DFT results

We ran TASK on r2SCAN geometries on N-doped GaAs (F-43m, 6.9×10²⁰ cm⁻³, 3.12% of As sites substituted) (non-SOC calculation, ordered array of neutral impurities, host at its undoped r2SCAN lattice constants) (remark: the same calculation in HSE06 missed its lab check) and found that its theoretical change in the band gap on doping (between the host-like band edges) is -0.631 eV.
When Sb-substituted SnO2 (P42/mnm, Sn-site dopant fraction x = 6.25%, N_Sb = 1.7×10²¹ cm⁻³) (non-SOC calculation, ordered array of neutral impurities, host at its undoped r2SCAN lattice constants) is calculated with DFT-r2SCAN (remark: the same calculation in HSE06 missed its lab check), the theoretical change in the band gap on doping (between the host-like band edges) is -0.197 eV.
When ZnO (P63mc) with F on 6.25% of the O sites (2.6×10²¹ cm⁻³) (periodic array of neutral dopants, at the undoped r2SCAN lattice, no spin-orbit coupling) is calculated with TASK on r2SCAN geometries (remark: the same calculation in HSE06 missed its lab check), the theoretical change in the band gap on doping (between the host-like band edges) is -0.259 eV.
When In2O3 (cubic, Ia-3) with a substitutional Ti content of 9.5×10²⁰/cm³ (3.12% of In lattice sites) (dopants: neutral and periodic, site neighbors: 6 O, lattice: undoped r2SCAN, site symmetry: 2, SOC: off) is calculated with DFT-r2SCAN (remark: the same calculation in HSE06 missed its lab check; another form is close in energy, and other methods may prefer it), the theoretical change in the band gap on doping (between the host-like band edges) is 0.075 eV.